Calculated properties

Q: What does transition-state theory on rev-vdW-DF2//r2SCAN+rVV10 give for the reaction [C2H3O2]* + Ru(C6H6)(chd) → [C2H3O2]Ru(C6H6)* + chd (Ru(C6H6)(chd) = (benzene)(1,3-cyclohexadiene)ruthenium) at a full inhibitor layer of acetic acid (bound by AcOH → C2H3O2* + ½ H2; 5.6 per nm²) on bare TiN(100) surface (1.78 nm² cell, gas at 10 Pa) (remark: not checked against measurements; a higher saddle may lie on the way; a spectator ligand has slipped on or left its metal; from a constrained structure, not a true saddle; the constraint may raise the top; with estimated vibrations)?
A: The log10 of the reverse rate constant in s⁻¹ (250 °C) is 3.0.

Q: What does transition-state theory on optB88-vdW//r2SCAN+rVV10 give for the reaction MoCl5 → MoCl4* + Cl* at a full inhibitor layer of benzotriazole (bound by benzotriazole → C6H5N3*; 2.0 per nm²) on pristine W(110) (1.48 nm² cell, gas at 10 Pa) (remark: not checked against measurements; an unconfirmed saddle; the inhibitors move aside, over an unknown barrier; with estimated vibrations)?
A: The log10 of the reverse rate constant in s⁻¹ (400 °C) is 9.7 and the log10 of the reaction probability per collision (400 °C) is 0.0.

Q: What does transition-state theory on rev-vdW-DF2//r2SCAN+rVV10 give for the reaction O-H* + SiMe2(nBu)(NMe2) → O-SiMe2(nBu)* + HNMe2 (SiMe2(nBu)(NMe2) = butyl(dimethylamino)dimethylsilane) on amorphous HfO₂ with 6.7 OH/nm² (1.19 nm² cell, gas at 10 Pa) (remark: this method missed its lab check on sticking probabilities; one patch of a glass that a learned potential made)?
A: The log10 of the reverse rate constant in s⁻¹ (250 °C) is -5.7 and the log10 of the reaction probability per collision (250 °C) is -8.3.

Q: What does transition-state theory on optB88-vdW//r2SCAN+rVV10 give for the reaction Ru(C6H6)(chd) → C12H13Ru* + H* (by C-H scission; Ru(C6H6)(chd) = (benzene)(1,3-cyclohexadiene)ruthenium) on bare Ru(0001) (1.01 nm² cell, gas at 10 Pa) (remark: r2SCAN+rVV10 missed its lab check on sticking probabilities; crowded by its periodic images)?
A: The log10 of the reverse rate constant in s⁻¹ (250 °C) is 8.6 and the log10 of the reaction probability per collision (250 °C) is 0.0.

Q: What does transition-state theory on HSE06-D3(BJ)//r2SCAN+rVV10 give for the reaction [C2F3O2]* + Ru(EtCp)2 → EtCp* + [C2F3O2]Ru(EtCp) (Ru(EtCp)2 = bis(ethylcyclopentadienyl)ruthenium) at a full inhibitor layer of CF3COOH (bound by CF3COOH + OH* → C2O2F3* + H2O; 3.4 per nm²) on amorphous SiO₂ with 4.1 OH/nm² (1.45 nm² cell, gas at 10 Pa) (remark: not checked against measurements; from a constrained structure, not a true saddle; one patch of a glass that a learned potential made; the slab has a lower form; with estimated vibrations)?
A: The log10 of the reverse rate constant in s⁻¹ (250 °C) is 7.0 and the log10 of the reaction probability per collision (250 °C) is -38.1.

Q: What does transition-state theory on optB88-vdW//r2SCAN+rVV10 give for the reaction SiH3(NiPr2) → SiH2(NiPr2)* + H* (SiH3(NiPr2) = (diisopropylamino)silane) at a full inhibitor layer of butanethiol (bound by BuSH → C4H9S* + ½ H2; 5.9 per nm²), less one molecule per cell, on pristine Mo(110) (1.54 nm² cell, gas at 10 Pa) (remark: not checked against measurements; from a constrained structure, not a true saddle; other bonds change too; the top may be a constrained point on the way into the layer; with estimated vibrations)?
A: The log10 of the reverse rate constant in s⁻¹ (250 °C) is 3.6.

Task: estimate the transition-state theory on rev-vdW-DF2//r2SCAN+rVV10 result for the reaction HfCp(NMe2)3 → C11H22HfN3* + H* (by C-H scission; HfCp(NMe2)3 = (cyclopentadienyl)tris(dimethylamido)hafnium) at a full inhibitor layer of pyridine (bound by pyridine → C5H4N* + ½ H2; 4.7 per nm²), less one molecule per cell, on bare Cu(111) (1.48 nm² cell, gas at 10 Pa) (remark: not checked against measurements; a product has no bond to the surface, and might desorb; with estimated vibrations).
Answer: log10 of the reverse rate constant in s⁻¹ (250 °C) 9.6